First-principles data

[MACE-MPA-0 (machine-learned potential)] WAs in #109: formation energy = 0.16 eV/atom
[SevenNet-l3i5+D3(BJ) (machine-learned potential)] ordered Sc₀.₅In₀.₅N in #123: energy difference ΔE with respect to the R-3m ordered configuration = 26.95 meV/atom